* AlIn<sub>2</sub>P<sub>2</sub>Sb (space group P-3m1, no. 164), (11-20) facet, 5.7-Å-thick slab: r²SCAN surface energy 0.6 J/m2
* Ni3Ga4 (space group C2/m), (001) surface, 13.7 Å film: SevenNet-0 (machine-learned potential) surface energy 1.1 J/m2
* rocksalt CsF, (110) facet, 10.5-Å-thick slab: GGA-PBEsol surface energy 0.3 J/m2
* BaYbPBr (space group R3m), (11-20) surface, 6.7 Å film: r²SCAN (remark: doubtful: it includes the strain energy of another functional's geometry) surface energy 0.7 J/m2
* B1 HfN, (001) facet, 9.1-Å-thick slab: GGA-PBE surface energy 1.5 J/m2
* ordered Ga<sub>0.5</sub>Al<sub>0.5</sub>P (space group P3m1, no. 156), (11-20) facet, 11.7-Å-thick slab: revPBE+D3(BJ) (remark: doubtful: it includes the strain energy of another functional's geometry) surface energy 1.1 J/m2
* WMoGe2Si2 (space group P4mm), (110) surface, 9.3 Å film: PET-OMAD-S (machine-learned potential) surface energy 1.9 J/m2
* CoGeNiSi (space group P2<sub>1</sub>/m, no. 11), (001) facet, 11.9-Å-thick slab: GGA-PBE surface energy 1.6 J/m2
* body-centered cubic Ta, (110) facet, 21.1-Å-thick slab: GGA-PBE surface energy 2.3 J/m2; vs measured: Ta (bcc, Im-3m): mean surface energy 2.8 J/m²
* PbSb2O6-type CaO<sub>6</sub>Sb<sub>2</sub> (space group P-31m, no. 162), (11-20) facet, 10.5-Å-thick slab: GGA-PBEsol surface energy 1.4 J/m2
* Bi<sub>2</sub>LaLi (space group P4/nmm, no. 129), (100) facet, 4.5-Å-thick slab: PET-OMat-S (machine-learned potential) surface energy 0.6 J/m2
* NiPtSi<sub>2</sub> (space group Pmc2<sub>1</sub>, no. 26), (010) facet, 11.7-Å-thick slab: r2SCAN+SOC (remark: doubtful: it includes the strain energy of another functional's geometry) surface energy 2.2 J/m2